DFT results

When HfZr3O8 in Pm (-2.4% equibiaxial strain in (001)) is calculated with GGA-PBEsol (remark: doubtful), the CBM effective mass is 3.19 m0.
When ZnCr2O4 in I41/amd is calculated with GGA-PBE, the highest spin magnetic moment among all atomic sites is 2.534 μB and the orientationally averaged effective hole mass (harmonic average) is 2.429 m0.